Simulation summary

Ca$_{2}$OPo in P4/nmm; DFT-PBEsol; computed minimum direct band gap: 1.610 eV
MgZnS$_{2}$ in P3m1; AM05; computed minimum direct band gap: 2.419 eV
YCu$_{2}$O$_{4}$ in I4$_{1}$/a, biaxially strained by -1.5% in the (001) plane; PBEsol+DMFT; max. long-lived d moment (PM state): 0.323 μB; maximum equal-time d-shell moment: 0.863 μB; ratio of the quasiparticle effective mass to the band mass: 2.072
Ba$_{2}$BiAsO$_{6}$ in R$\bar{3}$, keeping the Ba$_{2}$BiSbO$_{6}$ lattice; DFT-PBEsol; effective mass of electrons: 0.30 m₀
Hg$_{2}$Mg$_{3}$S$_{4}$Se in R3m; SevenNet-0 (machine-learned potential); isotropic shear modulus μ (Hill approximation): 14.30 GPa; Hill Young's modulus E$_{H}$: 39.05 GPa; C11: 72.45 GPa; C12: 38.84 GPa; C13: 32.37 GPa; C33: 83.68 GPa
CaIr$_{2}$In$_{9}$ in P6/mmm; MACE-MPA-0 (machine-learned potential); B$_{0}$: 55 GPa
Ba$_{5}$Mg in P$\bar{6}$2m; DFT-r2SCAN; B$_{0}$: 8 GPa
CsCr5Se8 in C2/m, at 2 GPa; DFT-HSE06; largest atomic spin magnetic moment: 3.190 μB